DFT results

Li4H2B4O9 in C2 | r²SCAN | r2SCAN-calculated ε_inf: 2.69
LiSrSF in P4/nmm | r²SCAN | theoretical density: 3.46 g/cm³ | energy above the convex hull of competing phases: 41 meV atom⁻¹ | cohesive energy: 4.58 eV/atom